First-principles data

the gas-phase ligand exchange InF3 + Si(CH3)3(N(CH3)2) → In(N(CH3)2)F2 + SiF(CH3)3 was studied in ωB97X-D3(BJ), where its length of the reacting In–F bond in the first reactant equals 1.92 Å, its Mayer bond order of the reacting In-F bond in the first reactant equals 0.91, its first reactant's Hirshfeld charge on indium equals 0.99 e, its Si–N bond length (reacting bond, second reactant) equals 1.74 Å, its Mayer bond order of the second reactant's reacting silicon–nitrogen bond equals 1.07 and its Si Hirshfeld charge (reactant 2) equals 0.41 e.